With transition-state theory on RPBE//r²SCAN+rVV10, we obtain for the etch step (*O)2Si(OH)2 + HF(g) → (*O)2SiF(OH) + H2O(g) (HF replacing OH) on OH-covered amorphous SiO2 (4.1 nm⁻²) (at a site where one Si atom starts bonded to O at 1.60, O at 1.63, O at 1.64, O at 1.64 Å, 1.45 nm² cell) (remark: r2SCAN+rVV10 missed its lab check on barriers; one patch of a glass that a learned potential made; one site of one small amorphous model; the surface is metastable, as it has a lower form) a log10 of the first-order rate constant in s⁻¹ for reaction of the adsorbed reactant at 25 °C of -6.0, a log10 of the first-order rate constant in s⁻¹ for reaction of the adsorbed reactant at 250 °C of 1.8 and a log10 of the first-order rate constant in s⁻¹ for reaction of the adsorbed reactant at 600 °C of 5.9.